{"formula": "interfacial diffusion of Hf along the Ti-terminated Rh(111)–TiN(111) coincidence boundary", "case": "matched at 16:13 surface cells, rotated by 13.9°, TiN strained by -0.4% and -0.4%", "xc": "RPBE", "remark": "the same calculation in r2SCAN missed its lab check; an idealized interface; metastable, as the host can rebuild around the defect", "energy of the Hf–vacancy complex on Rh sites above the most stable Hf configuration there [eV]": 1.20}